r2SCAN predicts that Ga3 Nb10 Sn3 (P1, no. 1) has a unit cell dimension a of 5.128 Å, a unit cell dimension b of 7.898 Å and a unit-cell parameter c of 7.934 Å.